Simulation summary

When Ti adatom on free-standing monolayer 2H-MoSe2 is calculated with r²SCAN+rVV10, the stable charge state at midgap Fermi level is 0.00 e. We ran dielectric-dependent range-separated hybrid r²SCAN on Re_Pt defect in a free-standing 1T-PtSe2 monolayer and found that its stable charge state at midgap Fermi level is 0.00 e, its maximum stable defect charge q_max is 1 e and its lower limit of the stable charge-state range is -1 e. When a neighbouring pair of S vacancies, one in the top and one in the bottom S sublayer, in free-standing monolayer 1T-ZrS2 is calculated with dielectric-dependent range-separated hybrid r²SCAN (remark: a further charge may be stable), the stable charge state at midgap Fermi level is 2 e, the maximum stable defect charge q_max is 2 e and the lower limit of the stable charge-state range is 0.00 e. When substrate-free 1L-GaTe with one adsorbed Au atom is calculated with rev-vdW-DF2, the stable charge state at midgap Fermi level is 0.00 e. When free-standing Janus WSSe ML (2H) containing Se at one S site is calculated with dielectric-dependent range-separated hybrid r²SCAN, the stable charge state at midgap Fermi level is 0.00 e and the lone stable charge state is 0.00 e. We ran r²SCAN+rVV10 on 2% biaxially compressed free-standing ML 2H-MoS2 containing one N_S defect and found that its stable charge state at midgap Fermi level is -1 e. We ran dielectric-dependent range-separated hybrid r²SCAN on Ti on Hf's site in free-standing monolayer 1T-HfSe2 and found that its stable charge state at midgap Fermi level is 0.00 e, its maximum stable defect charge q_max is 0.00 e and its lower limit of the stable charge-state range is -1 e. When W-site Mo in free-standing 2H-WS2 single layer is calculated with r²SCAN+rVV10, the stable charge state at midgap Fermi level is 0.00 e. We ran HSE06 on F_Se defect in a free-standing 1T-SnSe2 monolayer and found that its stable charge state at midgap Fermi level is 1 e, its maximum stable defect charge q_max is 1 e and its lower limit of the stable charge-state range is 0.00 e. When Ge on Ga's site in free-standing monolayer GaS is calculated with dielectric-dependent range-separated hybrid r²SCAN, the stable charge state at midgap Fermi level is 1 e, the maximum stable defect charge q_max is 1 e and the lower limit of the stable charge-state range is -1 e. We ran HSE06 on Sb on In's site in free-standing monolayer InSe and found that its stable charge state at midgap Fermi level is 0.00 e, its maximum stable defect charge q_max is 2 e and its lower limit of the stable charge-state range is 0.00 e. When free-standing Janus MoSSe ML (2H) containing S at one Se site is calculated with rev-vdW-DF2, the stable charge state at midgap Fermi level is 0.00 e. When isolated Hf adatom on an unsupported 1T-SnS2 monolayer is calculated with rev-vdW-DF2, the stable charge state at midgap Fermi level is 1 e. When W-for-Si substitution in a freestanding monolayer of WSi2N4 is calculated with dielectric-dependent range-separated hybrid r²SCAN, the stable charge state at midgap Fermi level is 0.00 e, the maximum stable defect charge q_max is 1 e and the lower limit of the stable charge-state range is -1 e. We ran r²SCAN+rVV10 on Se-site Mo in free-standing 2H-WSe2 single layer and found that its stable charge state at midgap Fermi level is 0.00 e. We ran rev-vdW-DF2 on free-standing hexagonal BN monolayer with one B atom replaced by O and found that its stable charge state at midgap Fermi level is 0.00 e. When As_P in single-layer phosphorene without substrate is calculated with rev-vdW-DF2, the stable charge state at midgap Fermi level is 0.00 e. We ran rev-vdW-DF2 on Zn_Sn in free-standing puckered monolayer SnSe and found that its stable charge state at midgap Fermi level is 0.00 e. When Te adatom on free-standing monolayer 2H-WTe2 is calculated with r²SCAN+rVV10, the stable charge state at midgap Fermi level is 0.00 e. We ran dielectric-dependent range-separated hybrid r²SCAN on interstitial N inside the layer in free-standing monolayer 2H-MoTe2 (remark: a charge is only barely stable) and found that its stable charge state at midgap Fermi level is 0.00 e, its maximum stable defect charge q_max is 1 e and its lower limit of the stable charge-state range is -1 e. When a neighbouring pair of Se vacancies, one in the top and one in the bottom Se sublayer, in free-standing monolayer 1T-ZrSe2 is calculated with HSE06 (remark: a further charge may be stable), the stable charge state at midgap Fermi level is 2 e, the maximum stable defect charge q_max is 2 e and the lower limit of the stable charge-state range is 0.00 e. We ran HSE06 on a vacancy of Cl in free-standing monolayer ZrNCl (β) and found that its stable charge state at midgap Fermi level is 1 e, its maximum stable defect charge q_max is 1 e and its lower limit of the stable charge-state range is 0.00 e.